DFT results

| Formula | System | Theory | Remark | Log10 of the binding constant at 25 °C |
|---|---|---|---|---|
| the aqueous equilibrium [Ce(H2O)8]³⁺ + C5H7NO4²⁻ ⇌ [Ce(C5H7NO4)(H2O)5]⁺ + 3 H2O | ligand, in any protonation state: L-glutamate | LC-ωPBE-D3(BJ)/SMD//B3LYP-D4 with no outer waters | the same calculation in ωB97M-V/SMD missed its lab check; the method's mean absolute error on like measurements is 10.4 log units | 19.7 |
| the aqueous equilibrium [Ba(H2O)9]²⁺ + C10H12N2O8⁴⁻ ⇌ [Ba(C10H12N2O8)(H2O)2]²⁻ + 7 H2O | ligand, in any protonation state: ethylenediaminetetraacetate | PBE0-D3(BJ)/SMD//B3LYP-D4 with no outer waters | the same calculation in ωB97M-V/SMD missed its lab check; the method's mean absolute error on like measurements is 10.0 log units | 26.0 |
| aqueous equilibrium [Cu(NO3)2(H2O)2]⁻ + NO3⁻ ⇌ [Cu(NO3)3(H2O)]²⁻ + H2O | ligand, in any protonation state: nitrate | PBE0-D3(BJ)/SMD//B3LYP-D4 with 12 explicit outer waters | the same calculation in ωB97M-V/SMD missed its lab check; the method's mean absolute error on like measurements is 3.3 log units | -0.4 |